Simulation summary

We ran r2SCAN+rVV10 on a bilayer of α-In2Se3 (fourfold side down) on α-In2Se3 (fourfold side up) midway between AcBbA BcCaB and AcBbA CaAbC stacking (biaxial strain ε = -2%, site order: bottom to top, uppercase = anion) (remark: not checked against measurements; a layer's own planes slip at some shifts, so it may keep its form only by symmetry) and found that its energy relative to AcBbA BcCaB stacking is 17.34 meV per unit cell and its interlayer spacing between the facing atomic planes is 3.297 Å.